{"compound": "bare Pnma-NiSi(010) (shortest cell edge along b)", "system": "surface Ni atom (bonded to 4 Si, and to Cl of the adsorbate; 0.1 Å above the adsorbate-free surface's top heavy atom) beside reacted SiCl4 (split into Cl3Si (on Ni and Si) and Cl (on Si)), surface coverage 0.89 nm⁻²", "method": "r2SCAN+rVV10", "remark": "the thin slab distorts; the surface is metastable, as it has a lower form; other products may be lower", "shortest bond length Ni-Si [Å]": 2.24, "longest bond length Ni-Si [Å]": 2.38, "bond length Ni-Cl (to the adsorbate) [Å]": 2.53}